sodium lithium zinc phosphide (NaLi2Zn3P3) in R3m, gap: HSE06, wavelength: 589, thickness: 500 by an independent-particle absorption spectrum (r2SCAN, shifted to HSE06's gap) -> calculated absorption onset relative to the band gap 0.19 eV, polarization-dependent absorption edge shift 0.12 eV, optical absorption coefficient α at 589 nm 0.74 per μm, photovoltaic efficiency limit for an absorber thickness of 500 nm 17.4 %
rubidium silver vanadium sulfide (RbAg2VS4) in Ama2, gap: HSE06, wavelength: 589, thickness: 500 by an independent-particle absorption spectrum (r2SCAN+rVV10, shifted to HSE06's gap) -> calculated absorption onset relative to the band gap 0.21 eV, polarization-dependent absorption edge shift 0.01 eV, optical absorption coefficient α at 589 nm 0.99 per μm, photovoltaic efficiency limit for an absorber thickness of 500 nm 18.8 %, n(589 nm) 2.98, optical birefringence at 589 nm 0.165
Ga4SeS5 in Pmm2, gap: HSE06, wavelength: 589, thickness: 500 by an independent-particle absorption spectrum (r2SCAN+rVV10, shifted to HSE06's gap) -> calculated absorption onset relative to the band gap 0.78 eV, n(589 nm) 2.55, optical birefringence at 589 nm 0.078
Ba2CdO2S in R3m, gap: HSE06, wavelength: 589, thickness: 500 by an independent-particle absorption spectrum (r2SCAN, shifted to HSE06's gap) -> calculated absorption onset relative to the band gap 0.07 eV, polarization-dependent absorption edge shift 0.14 eV, optical absorption coefficient α at 589 nm 0.00 per μm, photovoltaic efficiency limit for an absorber thickness of 500 nm 2.8 %, Abbe value 17.1